First-principles data

## tetragonal Zn3Li4O5 (I-4m2)
GGA-PBE results
net magnetic moment: 0.00 μB per atom

## monoclinic Fe11O16 (C2)
r2SCAN+U results
density: 4.84 g/cm³
energy above competing phases: 51 meV/atom

## rhombohedral Cr3InS6 (R-3)
r²SCAN results
theoretical band gap: 1.28 eV

## rhombohedral magnesium silicon nitride (MgSiN2) (R-3m)
r²SCAN results
volume: 8.4 Å³ per atom